Computed values

LaGd₂Mg₃CdIn₂ (space group Amm2), Mössbauer hyperfine parameters of 155Gd by DFT (r2SCAN) => isomer shift against a source in SmPd3 (Gd) 0.41 mm/s, quadrupole coupling (Gd) -4.79 mm/s, field gradient Vzz (Gd) -10.9 ×10²¹ V/m², field gradient's asymmetry (Gd) 0.73